Calculated properties

We ran PBEsol on HSE06 geometries on Nb on Mg's site in MgO (Fm-3m) (charge +2, spin 1/2, about D4h symmetry, nucleus: O with 1 Nb at 2.00 Å and 5 Mg at 2.18 to 2.27 Å, 2.0 Å from the atom with the most spin, mean of 2 alike) and found that its Fermi contact hyperfine coupling a_iso of ¹⁷O is 1.36 MHz, its ¹⁷O anisotropic HFCC A_aniso (A∥ = A_iso + 2A_aniso) is -0.87 MHz, its eQV_zz/h at the ¹⁷O nucleus is 0.66 MHz and its spin density integrated over the atom's Voronoi cell is -0.003 electrons.
We ran rev-vdW-DF2 on SiH3I adsorbed on Sc/Si-terminated ScSi(010) (axes c < a < b) (remark: this method missed its lab check; a pose with a barely broken bond is lower; some starts fell apart, so it may be short-lived) and found that its ΔE_ads (negative for stable adsorption) is -1.88 eV and its E_form (ref. SiH4(g), HI(g), H2(g)) is -2.53 eV.
We ran ωB97X-D3(BJ) on gaseous GaCl2(NiPr2)⁺ (doublet, cation of: dichloro(diisopropylamido)gallium) (remark: the ion is at best metastable) and found that its ZPE is 5.387 eV.
When a bilayer of H-MoSeTe (Te-Mo-Se from the bottom) on H-MoSeTe (Se-Mo-Te from the bottom) in AbA BaB stacking (stacking listed bottom to top, anions in uppercase) is calculated with LDA (remark: not checked against measurements), the vacuum-aligned VBM (upper-side vacuum) is -5.680 eV and the conduction band minimum relative to the top vacuum level is -4.614 eV.
When a Si dangling bond (backed by two O and one Si) with added S near the interface of SiO2 on Si(001) (model 2) (a-SiO2 side of interface 1, d = 0.9 Å) is calculated with HSE06 (remark: one site in one model; the defect moves or rebonds away from this site; the site was built around H, so may be tight; a lower structure may be missing; the passivant also bonds to other atoms; not checked against measurements), the S binding energy at fixed charge state q = +1 (free-atom reference, positive = bound) is 0.55 eV.
We ran HSE06 on r2SCAN geometries on a Ga atom (with a share of the trapped electrons; neighbours O at 1.88, 1.88 and 2.07 Å; nearest metal In at 2.72 Å; 1.45 Å from the defect) at an O vacancy (charge 0; the missing O was bonded to 2 In and 1 Ga; nearest metals Ga at 1.5 Å, In at 2.4 Å, In at 2.5 Å, Zn at 2.9 Å and Ga at 2.9 Å) in a-In–Ga–Zn–O with cation ratio In:Ga:Zn = 2:3:1 (remark: such values missed their lab check; a learned potential made the glass) and found that its C_Q(⁷¹Ga) is 23.5 MHz and its quadrupolar asymmetry parameter η_Q is 0.12.
We ran HSE06 ΔSCF on r2SCAN+rVV10 geometries on a C atom (in C9H17N2Zr; bonded to H, 2 C and Zr; one of 5 alike) of the adsorbed product of the step O-H* + ZrCp(NMe2)3 → O-Zr(C5H5)(NMe2)2* + HNMe2 on hydroxylated monoclinic HfO2(001), with 7.6 bridging OH per nm² (coverage 0.95 per nm²) (remark: not checked against measurements; the product may have lower forms) and found that its C 1s ΔBE relative to C bonded to H, 2 C and Zr in gaseous CpZr(NMe2)3 is -0.02 eV.
We ran r2SCAN with semicore states on a Ga atom (bonded to 4 O at 1.80 to 1.87 Å) (the lower in coupling of 2 such) in amorphous In-Ga oxide (In:Ga = 1:2) (defect-free, quenched sample 8) (remark: such values missed their lab check; a learned potential made the glass) and found that its C_Q(⁷¹Ga) is 14.6 MHz.
We ran PBEsol on Cl diffusion along the coincidence interface of Rh(111) with N-terminated WC-type TaN(0001) (matched at 16:13 surface cells, rotated by 13.9°, TaN strained by 1.5% and 1.5%) (remark: the same calculation in r2SCAN missed its lab check; an idealized interface) and found that its activation energy for migration of the Cl–vacancy pair on Rh sites along [-101] is 2.39 eV and its activation energy for migration of the Cl–vacancy pair on Rh sites along [1-21] is 2.39 eV.
We ran PBEsol on HSE06 geometries on B on C's site next to Be on Si's site in 4H-SiC (P63mc) (4H polytype, charge 0, spin 1/2, on the hexagonal site of Si and the quasi-cubic site of C, about Cs symmetry, nucleus: B with 3 Si at 1.93 to 1.96 Å, part of the defect and with the most spin) (remark: this charge is never the stable one; probably depends on the cell's size) and found that its isotropic component of the boron-11 hyperfine interaction is 2.27 MHz, its A_dip(¹¹B) (A∥ = A_iso + 2A_dip) is 8.57 MHz, its ¹¹B quadrupolar coupling constant C_Q is 4.73 MHz and its spin density integrated over the atom's Voronoi cell is 0.109 electrons.
We ran G0W0@ωB97X-D3(BJ)//ωB97X-D3(BJ) on gaseous RhF3 (name: rhodium trifluoride) (remark: not checked against measurements) and found that its binding energy of the occupied level numbered 1 from the HOMO, degenerate sets counted once is 11.6 eV, its binding energy of the occupied level numbered 2 from the HOMO, degenerate sets counted once is 11.8 eV, its binding energy of the occupied level numbered 3 from the HOMO, degenerate sets counted once is 12.3 eV, its binding energy of the occupied level numbered 4 from the HOMO, degenerate sets counted once is 12.6 eV, its binding energy of the occupied level numbered 5 from the HOMO, degenerate sets counted once is 12.6 eV and its binding energy of the occupied level numbered 6 from the HOMO, degenerate sets counted once is 12.9 eV.
We ran r2SCAN+rVV10 on the etch step (*Si)2(*SiCl)SiCl + HCl(g) → (*Si)2SiCl2 + *SiHCl (HCl breaking the Si-Si dimer bond; doped with As; As in place of a subsurface Si, two bonds from the site) on Si(100)-2×1 with the dangling bond of every dimer atom saturated by one Cl (periodic slab with a lateral area of 1.18 nm²) (remark: a state is metallic, and so sensitive to the k-mesh; for very heavy doping, and the dopant's effect is uncertain by about 0.1 eV) and found that its ZPE correction to the reaction energy (separated reactants → product) is 0.07 eV.
We ran harmonic transition-state theory on optB88-vdW//rev-vdW-DF2 on the reaction Ni(Me-amd)* + H* → Ni* + HMe-amd* on Al-terminated NiAl(100) (HMe-amd: N,N'-dimethylacetamidine, Me-amd: N,N'-dimethylacetamidinate) (remark: the same calculation in rev-vdW-DF2 missed its lab check on barriers) and found that its lg(k_f/s⁻¹) at 200 °C, site-normalised, unit coverages is -3.2, its lg(k_f/s⁻¹) at 300 °C, site-normalised, unit coverages is -0.4, its lg(k_f/s⁻¹) at 400 °C, site-normalised, unit coverages is 1.6 and its base-10 logarithm of the per-site reverse rate constant in s⁻¹ at 300 °C and unit coverages is 2.2.
We ran r2SCAN molecular dynamics on the O knock-on in InGaZnO4 (layered, ordered Ga/Zn sites, lattice constants b < a < c, 2 Ga + 2 Zn neighbours, 182 atoms, T = 0 K, PKA direction [0.73 1 0.09], 38° from the nearest bond direction, impact parameter 0.5 Å on the O atom 3.2 Å along the path, single run with E_PKA = 15.7 eV) (remark: may be off, as a trajectory didn't conserve energy well) and found that its t(E_pot,max) is 99.5 fs, its distance between the recoiling atom and its original site at the time of maximum PE is 3.83 Å, its shortest Ga-Ga interatomic distance in the supercell during the trajectory is 2.97 Å, its minimum Ga–In distance reached in the cell is 3.30 Å, its minimum Ga–O distance reached in the cell is 1.41 Å and its minimum Ga–Zn distance reached in the cell is 2.56 Å.
We ran PBEsol on HSE06+D3(BJ) geometries on an O vacancy (charge 0; 4.2 Å into the amorphous HfO2 from the interface; nearest its centre are Hf at 1.9 Å, Hf at 1.9 Å and Hf at 2.0 Å) in a stack of amorphous HfO2 film on a monolayer of WSe2 (remark: atoms' shifts narrowly missed their lab check; one small model of the interface) and found that its defect-induced initial-state Hf 4f binding-energy shift averaged over 2 atoms 3.6 Å from the defect center is 0.01 eV and its initial-state Hf 4f binding energy shift due to the defect, for a single atom 3.7 Å from the defect centre is 0.07 eV.
When H at the P position (HP) in cubic AlP (neutral charge state, relaxed off-site H, interstitial-vacancy-like configuration) is calculated with HSE06 (partly with r2SCAN force constants) + T-matrix (remark: not checked against measurements), the minimum resonant phonon-scattering frequency, sharp or broad, from the phase shifts δ(ω) is 2.8 THz.
When a 3-atom Mn cluster on Rh(111) (lowest form found, unreacted with the surface) is calculated with PBEsol (remark: the same calculation in r2SCAN+rVV10 missed its lab check), the average adatom–adatom binding energy per atom of the cluster, isolated-adatom reference (positive = attractive) is 0.17 eV, the E_detach (one atom to an isolated adatom) is 0.38 eV and the average binding energy per atom of the supported cluster, free-atom reference (positive = bound) is 4.16 eV.
We ran r²SCAN on a Zn atom (neighbours O at 1.87, 1.91, 2.03 and 2.05 Å; nearest metal Zn at 2.72 Å; 6.49 Å from the defect) at an O vacancy holding one H (charge 0; as H on metal; the missing O was bonded to 2 Ga and 1 Zn; nearest metals Ga at 1.8 Å, Ga at 1.9 Å, Zn at 3.3 Å, Ga at 3.3 Å and Ga at 3.3 Å) in amorphous gallium-zinc oxide (2:1 Ga:Zn) (remark: not checked against measurements; a learned potential made the glass; the structure isn't a minimum in HSE06; it may ionize in a larger cell; the isotropic part lacks core polarization; this form is never the stable one in HSE06) and found that its isotropic part of the ⁶⁷Zn hyperfine interaction is 16.2 MHz, its principal ⁶⁷Zn HFCC (smallest in magnitude) is 15.3 MHz, its intermediate-magnitude ⁶⁷Zn A-tensor principal component is 15.8 MHz and its ⁶⁷Zn hyperfine principal value (largest in magnitude) is 17.3 MHz.
When the reaction Co(CH2CHCH2)(CO)3* → Co(CH2CHCH2)(CO)2* + CO* on Si-terminated CoSi2(111) precovered with 8.1 H per nm² (1.49 nm² cell) is calculated with harmonic transition-state theory on RPBE//rev-vdW-DF2 (remark: the layer has a lower arrangement that the search missed; may be too fast, as any rise to the separated fragments isn't counted; the reactant is unbound in this method, so this means little), the lg(k_fwd/s⁻¹) at 200 °C is 10.5, the lg(k_fwd/s⁻¹) at 300 °C is 10.9 and the lg(k_fwd/s⁻¹) at 400 °C is 11.2.
When La on Hf's site next to W on Hf's site in HfZrO4 (Pc) (polar orthorhombic phase, Hf and Zr in alternate (001) planes, charge -1, spin 1, about C1 symmetry, nucleus: O with 1 W at 2.07 Å, 1 Hf at 2.14 Å and 1 Zr at 2.15 Å, 2.07 Å from the atom with the most spin) is calculated with DD-PBE0 on HSE06 geometries (remark: the sign means little, as η is near 1), the eQV_zz/h at the ¹⁷O nucleus is 2.69 MHz.
When the dissociation of adsorbed SiH2Cl2 into adsorbed SiH2Cl and Cl on CH2CHCH2-precovered Co/Si-terminated CoSi(100) (3.4 CH2CHCH2/nm²) (simulation cell of 1.17 nm² in the surface plane) is calculated with rev-vdW-DF2 (remark: this method missed its lab check on clean surfaces' barriers; the saddle has no imaginary mode on a rigid slab; the layer rearranges into a higher form than its reference, and a lower one may exist), the saddle-point energy with respect to the gaseous reactant is -0.66 eV and the TS energy shift, covered minus clean surface, gas-referenced is 0.58 eV.
When an O vacancy holding one H (charge 0; as H on metal; the missing O was bonded to 2 In and 2 Zn; nearest metals Zn at 1.8 Å, Zn at 2.1 Å, In at 2.5 Å, In at 2.8 Å and In at 3.1 Å) in amorphous indium-zinc oxide (2:1 In:Zn) is calculated with LAK on r2SCAN geometries (remark: not checked against measurements; a learned potential made the glass; it may ionize in a larger cell; this form is never the stable one in HSE06), the rms width of the whole ESR spectrum from In, Ga and H hyperfine coupling is 437.1 mT, the square root of the second central moment of the full EPR spectrum due to In, Ga and H hyperfine interactions without the nucleus contributing most is 11.2 mT and the spin PR (fraction of the ~170-atom supercell) is 0.042.
When Pt replacing Mo at a ⟨100⟩ dislocation of edge character in Mo (Im-3m) (b = ⟨100⟩, line direction ⟨011⟩, slip plane (011), defect spacing of 8.9 Å along the line) is calculated with PBEsol (remark: the same calculation in r2SCAN missed its lab check in other metals), the dislocation binding energy E_b (E_b > 0 means attraction) is 1.39 eV.
When the aqueous oxidation of the Si-C bond of Si(OH)F2-CH2SiH3 (a cluster model of SiC or SiCO) by H2O2 (3 further explicit waters, etchant at 1 mol/L, multistep oxidation) is calculated with ωB97M-V/SMD//B3LYP-D4 (remark: this method missed its lab check; in ωB97M-V/SMD it lies below a neighboring minimum, so is no barrier from that side), the G(TS1) − G(separated reactants) for Si–O bond formation with H transfer at 25 °C is 56.5 kJ/mol.